Calculated properties

crystal, symmetry, case, functional, remark, result
VRuCoGa, "P4mm, tetragonal", "neutral point defect Va_Ru, cell size N_atoms = 32", DFT-PBEsol, -, DOS within ~0.4 eV of E_F 0.935 states/eV per atom; electron spin polarization in an energy window around E_F 7.26 %; net spin magnetization integrated over the cell 2.302 Bohr magnetons; highest spin moment of any atom 0.435 Bohr magnetons
InGaSSe, "C2/m, monoclinic", "neutral point defect In_i, cell size N_atoms = 24", r2SCAN+D3(BJ)-ATM, -, computed widest DOS gap near the Fermi level E_F 0.703 eV; computed ε(lowest unoccupied) − ε(highest occupied) 0.000 eV
Ti4RuAg, "P4/mmm, tetragonal", "(110) face, 4.2 Å slab", DFT-r2SCAN, -, DOS within ~0.2 eV of E_F 1.341 states/eV per atom
Sr2LaFe3O9, "P-3m1, trigonal", "neutral point defect Vac_Fe (site 2 of 2), 45-atom cell, chemical potentials of the pure elements", r2SCAN+rVV10, -, E_form 4.46 eV
BaSi2, P6/mmm, "Ca substituting for Ba, 1 in 12", DFT-HSE06, -, substitution energy 0.53 eV
low-temperature orthorhombic sodium cyanide, "Pmmn, orthorhombic", -, PET-MAD-S 1.6 (machine-learned potential), -, atomic volume 15.7 A^3/atom
SrCaCuN, "Cmcm, orthorhombic", -, CAM-B3LYP, -, atomic volume 21.8 A^3/atom
RbMgBi, P4/nmm, "Te substituting for Bi, 1 in 8", DFT-HSE06, doubtful: it includes the strain energy of another functional's geometry, substitution energy -0.25 eV